WC gives Cd1 Pb1 Te2 in Cm, no. 8 (remark: doubtful: it includes the strain energy of another functional's geometry) a formation enthalpy of -0.32 eV atom⁻¹.
vdW-DF-C09 predicts that SrZrO3 in Pnma has a formation enthalpy of -3.65 eV atom⁻¹. When it is measured, the formation enthalpy is -1767.3 kJ/mol, or -3.6634 eV/atom (298 K).
DFT-LDA predicts that GeBiSb3Te7 in P3m1 (remark: doubtful: it includes the strain energy of another functional's geometry) has a formation enthalpy of -0.11 eV atom⁻¹.
GGA-PBE predicts that B3 Ge3 Sc1 in R3m, no. 160 (remark: doubtful: it includes the strain energy of another functional's geometry) has a formation enthalpy of 0.47 eV atom⁻¹.
SevenNet-l3i5+D3(BJ) (machine-learned potential) predicts that Al1 As2 Ga1 in P1, no. 1 (P1-ordered) has a formation enthalpy of -0.38 eV atom⁻¹.
PET-OMat-S (machine-learned potential) predicts that Al4 Au4 Ba1 Hf1 in P4mm, no. 99 has a formation enthalpy of -0.46 eV atom⁻¹.
GGA-PBEsol gives In3 Mg1 in Pm3̄m, no. 221 a formation enthalpy of -0.07 eV atom⁻¹.
PET-MAD-S 1.6+D3(BJ) (machine-learned potential) gives a freestanding sheet of Sb1 Sc3 Te6 a formation enthalpy of -1.04 eV atom⁻¹.
PET-OMAD-S (machine-learned potential) predicts that C1 Si1 Ta1 W1 in R3m, no. 160 has a formation enthalpy of -0.22 eV atom⁻¹.
PET-OMat-S (machine-learned potential) predicts that Co1 Fe1 Pt2 in Fm3̄m, no. 225 (remark: not the ground state) has a formation enthalpy of -0.01 eV atom⁻¹.
r²SCAN gives Bi1 Hf2 K1 O6 in P4/mmm, no. 123 a formation enthalpy of -2.90 eV atom⁻¹.
GGA-PBE gives LiBiZr2O6 in P4/mmm a formation enthalpy of -2.38 eV atom⁻¹.
PET-OMat-S (machine-learned potential) predicts that Se1 Te7 W4 in P3m1, no. 156 (remark: doubtful: it includes the strain energy of another functional's geometry) has a formation enthalpy of -0.12 eV atom⁻¹.
DFT-LDA gives Cs3Ag2Cl5 in P4/mmm (remark: doubtful: it includes the strain energy of another functional's geometry) a formation enthalpy of -1.27 eV atom⁻¹.
PET-OMAD-S (machine-learned potential) gives a freestanding sheet of Mo1 Se4 W1 a formation enthalpy of -0.65 eV atom⁻¹.
GGA-PBE gives Si1 Ti1 in Fm3̄m, no. 225 (remark: doubtful: it includes the strain energy of another functional's geometry) a formation enthalpy of -0.44 eV atom⁻¹. As measured, Si1 Ti1 (orthorhombic, Pnma) has a formation enthalpy of -0.85 eV/atom.
GGA-PBEsol predicts that As2 B4 P1 Sb1 in P4̄2m, no. 111 has a formation enthalpy of 0.04 eV atom⁻¹.
GGA-PBE gives RuIr3Sn4 in R3 (remark: doubtful: it includes the strain energy of another functional's geometry) a formation enthalpy of -0.03 eV atom⁻¹.
GGA-PBE gives Pb2 S1 Se1 in R3m, no. 160 a formation enthalpy of -0.37 eV atom⁻¹.
optB86b-vdW gives Ga1 In1 Se1 Te1 in Fmmm, no. 69 (remark: doubtful: it includes the strain energy of another functional's geometry) a formation enthalpy of -0.38 eV atom⁻¹.
GGA-PBE gives TiVGe4 in F222 a formation enthalpy of -0.28 eV atom⁻¹.
GGA-PBEsol predicts that Nb1 O4 Y1 in P2/c, no. 13 has a formation enthalpy of -3.25 eV atom⁻¹.
WC gives ZrGeSi2O8 in P2/m (remark: doubtful: it includes the strain energy of another functional's geometry) a formation enthalpy of -2.54 eV atom⁻¹.
PBE+D3(BJ) gives Bi1 F3 in Fm3̄m, no. 225 (P4̄3m symmetry prior to optimization) a formation enthalpy of -2.26 eV atom⁻¹. In the lab, it shows a formation enthalpy of -910.4 kJ/mol (cubic, 298 K).
PET-MAD-S 1.6 (machine-learned potential) predicts that Al1 F1 Pb1 S2 in P4/mmm, no. 123 has a formation enthalpy of -1.60 eV atom⁻¹.
GGA-PBEsol predicts that Cl4 Cr1 Cs2 in I4/mmm, no. 139 has a formation enthalpy of -1.62 eV atom⁻¹.
SevenNet-0 (machine-learned potential) gives C6 Hf1 Ta5 in C2/m, no. 12 a formation enthalpy of -0.72 eV atom⁻¹.
GGA-PBEsol predicts that Mg3CdS4 in P-6m2 has a formation enthalpy of -1.19 eV atom⁻¹.
GGA-PBEsol predicts that Hf1 Mo1 Si6 Ta1 in P2, no. 3 has a formation enthalpy of -0.57 eV atom⁻¹.
PET-OMat-S (machine-learned potential) gives ZnTe in P63/mmc a formation enthalpy of -0.16 eV atom⁻¹. In experiments on ZnTe (zincblende, F-43m), the formation enthalpy is -120.5 kJ/mol (298 K).
DFT-LDA predicts that Te4 Ti1 Zr1 in P3̄m1, no. 164 has a formation enthalpy of -0.80 eV atom⁻¹.
GGA-PBE predicts that beta-quartz SiO₂ has a formation enthalpy of -2.79 eV atom⁻¹. Experiment gives SiO2 (phase not stated) a formation enthalpy of -910.7 kJ/mol (298 K).